First-principles data

Task: estimate the r²SCAN result for the (010) surface of RbVCl6 (space group C2/m) (10.3 Å film).
Answer: surface energy 0.06 J m⁻²

Q: What does GGA-PBEsol give for orthorhombic PdSc(001) (space group Cmcm) (8.9 Å film)?
A: The surface energy is 1.59 J m⁻².

Q: What does GGA-PBEsol give for tetragonal MoNbTiZn(110) (space group P4mm) (9.2 Å film)?
A: The surface energy is 2.29 J m⁻².

Q: What does LDA give for the (010) surface of YIr2B2 (space group Fddd) (6.9 Å film) (remark: doubtful: it includes the strain energy of another functional's geometry)?
A: The surface energy is 2.41 J m⁻².

Q: What does HSE give for tetragonal Co2FeRh(100) (space group I-4m2) (3.6 Å film) (remark: doubtful: it includes the strain energy of another functional's geometry)?
A: The surface energy is 1.89 J m⁻².

Task: estimate the PET-OMAD-S (machine-learned potential) result for orthorhombic Rh6Ti5V(001) (space group Immm) (12.1 Å film).
Answer: surface energy 2.21 J m⁻²

Task: estimate the HSE result for the (11-20) surface of LaPtPdIn (space group R3m) (4.6 Å film) (remark: doubtful: it includes the strain energy of another functional's geometry).
Answer: surface energy 1.05 J m⁻²

Task: estimate the PET-OMat-S (machine-learned potential) result for tetragonal CoSiY(100) (space group P4/nmm) (9.8 Å film).
Answer: surface energy 1.41 J m⁻²